{"formula": "Al7Ag2Ba3", "sg": "R-3m", "xc": "r2SCAN", "V_zz at the Ag nucleus [×10²¹ V/m²]": -5.85, "η of the EFG at Ag": 0.00}
{"formula": "Hf4N3S", "sg": "P63/mmc", "xc": "r2SCAN", "V_zz at the S nucleus [×10²¹ V/m²]": 5.71, "η of the EFG at S": 0.00, "absolute value of the nuclear quadrupole coupling constant of sulfur [MHz]": 9.58, "highest S NQR frequency [MHz]": 4.79}